Computed values

| crystal | system | method | remark | result |
|---|---|---|---|---|
| gaseous InMe3(PMe3) | name: trimethyl(trimethylphosphine)indium | ωB97X-D3(BJ) | - | energy of zero-point vibrations 6.005 eV |
| gaseous B(tBu)Cl2⁺ | doublet, cation of: (tert-butyl)dichloroborane | ωB97X-D3(BJ) | - | energy of zero-point vibrations 3.439 eV |
| gaseous n-C5H12 | name: pentane | ωB97X-D3(BJ) | - | energy of zero-point vibrations 4.398 eV |
| gaseous GeH2Cl2 | name: dichlorogermane | ωB97X-D3(BJ) | - | energy of zero-point vibrations 0.520 eV; harmonic wavenumber of the lowest-frequency vibration 152 cm-1; maximum harmonic vibrational wavenumber 2244 cm-1 |
| gaseous AlBr3(PMe3)⁺ | doublet, cation of: tribromo(trimethylphosphine)aluminium | ωB97X-D3(BJ) | - | energy of zero-point vibrations 3.213 eV |
| gaseous Rh(CO)(PH3)⁻ | singlet, anion of: carbonyl(phosphine)rhodium | ωB97X-D3(BJ) | - | energy of zero-point vibrations 0.923 eV; harmonic wavenumber of the lowest-frequency vibration 56 cm-1; maximum harmonic vibrational wavenumber 2366 cm-1 |
| gaseous GeMe2Cl⁺ | singlet, cation of: chlorodimethylgermanium | ωB97X-D3(BJ) | - | energy of zero-point vibrations 2.033 eV |
| gaseous NbO(OH)2⁻ | singlet, anion of: dihydroxooxoniobium | ωB97X-D3(BJ) | - | energy of zero-point vibrations 0.752 eV; harmonic wavenumber of the lowest-frequency vibration 102 cm-1; maximum harmonic vibrational wavenumber 3931 cm-1 |
| gaseous AlH(NH3)⁺ | doublet, cation of: amminehydridoaluminium | ωB97X-D3(BJ) | - | energy of zero-point vibrations 1.213 eV; harmonic wavenumber of the lowest-frequency vibration 92 cm-1; maximum harmonic vibrational wavenumber 3537 cm-1 |
| gaseous NiBr(NH2)⁺ | doublet, cation of: amidobromonickel | ωB97X-D3(BJ) | a ground state's spin is unsure | energy of zero-point vibrations 0.673 eV; harmonic wavenumber of the lowest-frequency vibration 40 cm-1; maximum harmonic vibrational wavenumber 3532 cm-1 |
| gaseous HfCl2(NMe2)2 | name: dichlorobis(dimethylamido)hafnium | ωB97X-D3(BJ) | - | energy of zero-point vibrations 4.533 eV |
| gaseous W(CO)5(N2) | name: pentacarbonyl(dinitrogen)tungsten | ωB97X-D3(BJ) | - | energy of zero-point vibrations 1.353 eV |
| gaseous SiMe3(iPr) | name: isopropyltrimethylsilane | ωB97X-D3(BJ) | - | energy of zero-point vibrations 5.600 eV |
| gaseous AlMe(NEtMe) | name: (ethylmethylamido)(methyl)aluminium | ωB97X-D3(BJ) | - | energy of zero-point vibrations 3.997 eV |
| gaseous PdO2⁻ | doublet, anion of: palladium dioxide | ωB97X-D3(BJ) | a ground state's spin is unsure | energy of zero-point vibrations 0.092 eV |
| gaseous RuClBr3⁻ | quartet, anion of: tribromochlororuthenium | ωB97X-D3(BJ) | a ground state's spin is unsure | energy of zero-point vibrations 0.096 eV; harmonic wavenumber of the lowest-frequency vibration 22 cm-1; maximum harmonic vibrational wavenumber 353 cm-1 |